Calculated properties

At the HISS level, interstitial oxygen near the interface between amorphous Al2O3 and the underlying amorphous In3GaZn2O8 (2.7 Å into the amorphous In3GaZn2O8 from interface 1, bonded to 1 In + 1 O + 1 Zn at charge +1, bonded to 2 Ga + 1 In at charge -2) (remark: one site in one model; a metastable level in HSE06; not converged with the cell's size; the same calculation in HSE06 missed its lab check) shows a transition level above valence band of amorphous In3GaZn2O8 (-1/-2) of 1.43 eV.
At the TASK level, Zn_Hf defect near the interface between amorphous HfO2 and the amorphous In3GaZn2O8 beneath it (6-coordinated site (all O) in amorphous HfO2, 5.4 Å away from interface 1) (remark: one site in one model; involves a charge at which the stack's own anions bond to each other; the same calculation in HSE06 missed its lab check) shows a transition level above valence band of amorphous In3GaZn2O8 (0/-2) of 0.23 eV.